[PET-OMat-S (machine-learned potential)] Pb2GeSi (R3m) (remark: without LO-TO splitting): highest Γ-point phonon frequency = 274 1/cm